[r²SCAN+rVV10] W3MoSe4Te4 in P-6m2, neutral Se-on-Mo antisite, 48-atom cell (remark: doubtful): net spin magnetic moment per cell = 0.125 μB, max. atomic spin moment ms = 0.089 μB
[SCAN] Cd2ZnS2Se in P3m1, neutral F interstitial, 24-atom cell (remark: doubtful: the moment doesn't fit the electron count, so bands are partly filled on this k-mesh): net spin magnetic moment per cell = 0.555 μB, max. atomic spin moment ms = 0.076 μB
[PBEsol] Ge1 K1 La1 S4 in #4, neutral lanthanum monovacancy (V_La), 28-atom cell: net spin magnetic moment per cell = 0.999 μB, max. atomic spin moment ms = 0.098 μB
[BLYP] Mg3 S5 Se3 Zn5 in #6, substitutional lithium impurity at the zinc site (Li_Zn) (site 4 of 5), 1 in 10 (remark: doubtful): net spin magnetic moment per cell = 0.126 μB, max. atomic spin moment ms = 0.033 μB
[r²SCAN+D3(BJ)-ATM] wurtzite-derived ZnTiN2, substitutional vanadium impurity at the titanium site, 1 in 8: net spin magnetic moment per cell = 1 μB, max. atomic spin moment ms = 0.745 μB
[BEEF-vdW] Al3 Ca3 O14 Si2 Ta1 in #150, substitutional cadmium impurity at the aluminum site (Cd_Al), 1 in 9 (remark: doubtful: the cell isn't fully relaxed): net spin magnetic moment per cell = 0.999 μB, max. atomic spin moment ms = 0.157 μB
[rSCAN] Al8P5Sb3 in Amm2, neutral P vacancy (site 1 of 4), 32-atom cell: net spin magnetic moment per cell = 1 μB, max. atomic spin moment ms = 0.084 μB
[r²SCAN+D3(BJ)] orthorhombic ZnSiN2 in #33, substitutional tantalum impurity at the zinc site (Ta_Zn), 1 in 8 (remark: doubtful): net spin magnetic moment per cell = 3 μB, max. atomic spin moment ms = 1.114 μB
[PBEsol] CaMnP2O7 in P-1, F substituting for O (site 7 of 7), 1 in 28: net spin magnetic moment per cell = 19 μB, max. atomic spin moment ms = 4.333 μB
[LDA] UNi4In intermetallic in #216, substitutional lead impurity at the indium site (Pb_In), 1 in 4 (remark: doubtful): net spin magnetic moment per cell = 0.854 μB
[LDA] lead oxide (Pb3O4) in #55, substitutional manganese impurity at the lead site (Mn_Pb) (site 2 of 2), 1 in 12 (remark: doubtful: the moment doesn't fit the electron count, so bands are partly filled on this k-mesh): net spin magnetic moment per cell = 3.406 μB, max. atomic spin moment ms = 3.181 μB
[PBEsol] strontium magnesium fluoride (SrMg2F6) in #162, substitutional copper impurity at the magnesium site (Cu_Mg), 1 in 6: net spin magnetic moment per cell = 1 μB, max. atomic spin moment ms = 0.725 μB
[WC] sodium hafnium vanadium fluoride (NaHf2VF11) in #12, neutral fluorine monovacancy (v_F) (site 5 of 5), 30-atom cell: net spin magnetic moment per cell = 7 μB, max. atomic spin moment ms = 3.201 μB
[PBEsol] Co1 O6 Pb2 Te1 in #12, substitutional nickel impurity at the cobalt site (Ni_Co), 1 in 4: net spin magnetic moment per cell = 11 μB, max. atomic spin moment ms = 2.518 μB
[optPBE-vdW] K3AuSe2 in R-3c, neutral Au vacancy, 24-atom cell: net spin magnetic moment per cell = 1.001 μB, max. atomic spin moment ms = 0.250 μB
[optB88-vdW] ZnAl2O4 spinel in Fd-3m, Se substituting for Al, 1 in 16: net spin magnetic moment per cell = 1 μB, max. atomic spin moment ms = 0.477 μB
[r²SCAN+D3(BJ)] sodium strontium oxide (Na2SrO2) in #164, substitutional lanthanum impurity at the strontium site (La_Sr), 1 in 6 (remark: doubtful): net spin magnetic moment per cell = 0.055 μB, max. atomic spin moment ms = 0.001 μB
[r²SCAN+D3(BJ)] magnesium cadmium telluride (MgCd6Te7) in #160, substitutional vanadium impurity at the cadmium site (site 1 of 6), 1 in 18: net spin magnetic moment per cell = 3 μB, max. atomic spin moment ms = 2.675 μB
[vdW-DF-C09] manganese telluride (MnTe) in #119, substitutional antimony impurity at the tellurium site (Sb_Te), 1 in 16 (remark: doubtful): net spin magnetic moment per cell = 0.243 μB, max. atomic spin moment ms = 4.133 μB
[r²SCAN] calcium copper tin oxide (CaCu3Sn4O12) in #204, substitutional selenium impurity at the oxygen site (Se_O), 1 in 24: net spin magnetic moment per cell = 6 μB, max. atomic spin moment ms = 0.679 μB
[r²SCAN+rVV10] MnBi2S4 in P-1, Fe substituting for Mn (site 2 of 2), 1 in 4 (remark: not the ground state): net spin magnetic moment per cell = 19 μB, max. atomic spin moment ms = 4.465 μB
[PBEsol] B2 NiMn in Pm-3m: net spin magnetic moment per cell = 68.85 μB, max. atomic spin moment ms = 3.425 μB
[r²SCAN] Cl2 F1 H1 Sr2 in #115, substitutional sulfur impurity at the chlorine site (S_Cl), 1 in 16: net spin magnetic moment per cell = 1 μB
[r²SCAN] Cl6 Rb2 Te1 in #87, substitutional antimony impurity at the tellurium site (Sb_Te), 1 in 4: net spin magnetic moment per cell = 1 μB, max. atomic spin moment ms = 0.220 μB
[SCAN] La2SnO5 in Pbam, Bi substituting for Sn, 1 in 4: net spin magnetic moment per cell = 0.938 μB, max. atomic spin moment ms = 0.131 μB
[r²SCAN] Ni1 O6 Ra1 Sr1 W1 in #216, substitutional sulfur impurity at the oxygen site (S_O), 1 in 24 (remark: not the ground state): net spin magnetic moment per cell = 8 μB, max. atomic spin moment ms = 1.714 μB
[MVS] Y2Sc3InN6 in Pm, neutral Sc vacancy (site 1 of 3), 24-atom cell (remark: doubtful: the moment doesn't fit the electron count, so bands are partly filled on this k-mesh): net spin magnetic moment per cell = 2.594 μB, max. atomic spin moment ms = 0.314 μB
[HSE06] magnesium cadmium mercury telluride (Mg3Cd2HgTe6) in #156, substitutional lithium impurity at the mercury site (Li_Hg), 1 in 4 (remark: doubtful): net spin magnetic moment per cell = 0.000 μB, max. atomic spin moment ms = 0.000 μB
[MVS] tantalum niobium oxide (TaNbO5) in #9, neutral niobium monovacancy (V_Nb), 28-atom cell: net spin magnetic moment per cell = 3 μB, max. atomic spin moment ms = 0.869 μB
[r²SCAN] Sr4HfO6 in R-3c, neutral Sr vacancy (6-fold site), 44-atom cell: net spin magnetic moment per cell = 2 μB, max. atomic spin moment ms = 0.241 μB
[TASK] tin zirconium bromide (SnZrBr6) in #12, substitutional antimony impurity at the tin site (Sb_Sn), 1 in 4: net spin magnetic moment per cell = 0.993 μB, max. atomic spin moment ms = 0.420 μB
[MS0] Ag2 Cs1 Hf1 Rb1 Se4 in #3, substitutional tantalum impurity at the hafnium site (Ta_Hf), 1 in 4 (remark: doubtful: the moment doesn't fit the electron count, so bands are partly filled on this k-mesh): net spin magnetic moment per cell = 0.836 μB, max. atomic spin moment ms = 0.482 μB